{"formula": "BaNi₂P₂O₈", "sg": "R3̄, no. 148", "case": "Si substitutional on P, 1 of 8 replaced", "xc": "GGA-PBEsol", "remark": "not the ground state", "lattice constant a [Å]": 4.768, "lattice constant c [Å]": 23.38, "mean distance from the doped site to its 4 nearest neighbours [Å]": 1.648, "change in volume per atom [%]": 0.565}
{"formula": "silver gallium ditelluride", "sg": "Pmn2₁, no. 31", "xc": "r2SCAN meta-GGA", "lattice constant a [Å]": 4.448, "lattice constant b [Å]": 8.885, "lattice constant c [Å]": 6.281, "density [g/cm³]": 5.791, "mean distance to the nearest neighbour [Å]": 2.624, "mean distance from Ga to its 4 nearest neighbours [Å]": 2.680, "expt.": "AgGaTe2 (chalcopyrite, I-42d): density = 6.05 g/cm³ (X-ray)"}
{"formula": "Sn₄GeSe₁₀", "sg": "P3̄m1, no. 164", "case": "Pb substitutional on Sn (site 2 of 2), 1 of 12 replaced", "xc": "r²SCAN+D3(BJ)", "lattice constant a [Å]": 3.790, "lattice constant c [Å]": 30.95, "mean distance from the doped site to its 6 nearest neighbours [Å]": 2.784, "change in volume per atom [%]": 0.295}
{"formula": "Si₄C", "sg": "C2, no. 5", "case": "As substitutional on C, 1 of 8 replaced", "xc": "r2SCAN meta-GGA", "lattice constant a [Å]": 11.15, "lattice constant b [Å]": 5.047, "lattice constant c [Å]": 7.941, "mean distance from the doped site to its 4 nearest neighbours [Å]": 2.351, "change in volume per atom [%]": 3.334}
{"formula": "monoclinic hafnium dioxide", "sg": "P2₁/c, no. 14", "case": "Cd substitutional on Hf, 12.5% Cd-doped", "xc": "r2SCAN meta-GGA", "lattice constant a [Å]": 5.158, "lattice constant b [Å]": 5.212, "lattice constant c [Å]": 5.306, "mean distance from the doped site to its 7 nearest neighbours [Å]": 2.276, "change in volume per atom [%]": 1.726}
{"formula": "lithium metatantalate", "sg": "P1̄, no. 2", "case": "F substitutional on O (site 2 of 3), 1 of 18 replaced", "xc": "HSE06 hybrid DFT", "lattice constant a [Å]": 5.108, "lattice constant b [Å]": 5.246, "lattice constant c [Å]": 5.284, "mean distance from the doped site to its 3 nearest neighbours [Å]": 2.166, "change in volume per atom [%]": 1.017}
{"formula": "Ti₅Mo₂C₇", "sg": "R3̄m, no. 166", "case": "vanadium substitutional on Ti (site 1 of 3), 20% V-doped", "xc": "r2SCAN meta-GGA", "lattice constant a [Å]": 3.042, "lattice constant c [Å]": 52.45, "mean distance from the doped site to its 6 nearest neighbours [Å]": 2.105, "change in volume per atom [%]": -1.669}
{"formula": "Ga₄Al₂P₃Sb₃", "sg": "P3m1, no. 156", "case": "Zn substitutional on Ga (site 4 of 4), 1 of 12 replaced", "xc": "r2SCAN meta-GGA", "lattice constant a [Å]": 4.075, "lattice constant c [Å]": 20.35, "mean distance from the doped site to its 4 nearest neighbours [Å]": 2.502, "change in volume per atom [%]": -0.711}
{"formula": "GeAs2Te4", "sg": "R-3m", "case": "Au substituting for Ge, 1 in 4", "xc": "r²SCAN+rVV10", "lattice constant a [Å]": 4.080, "lattice constant c [Å]": 39.23, "mean distance from the doped site to its 6 nearest neighbours [Å]": 2.895, "change in volume per atom [%]": -2.954}
{"formula": "antifluorite dimagnesium silicide", "case": "Cl substitutional on Si, 1 of 16 replaced", "xc": "r2SCAN meta-GGA", "lattice constant a [Å]": 6.366, "change in volume per atom [%]": 1.328}
{"formula": "cinnabar cadmium(II) telluride", "sg": "P3₁21, no. 152", "case": "Bi substitutional on Te, 1 of 12 replaced", "xc": "GGA-PBEsol", "lattice constant a [Å]": 4.558, "lattice constant c [Å]": 10.18, "mean distance from the doped site to its 4 nearest neighbours [Å]": 2.831, "change in volume per atom [%]": 0.527}
{"formula": "Lu₂ZnO₄", "sg": "C2/m, no. 12", "case": "Er substitutional on Lu (site 2 of 2), 1 of 8 replaced", "xc": "GGA-PBEsol", "lattice constant a [Å]": 13.13, "lattice constant b [Å]": 3.446, "lattice constant c [Å]": 9.609, "mean distance from the doped site to its 7 nearest neighbours [Å]": 2.310, "change in volume per atom [%]": 0.514}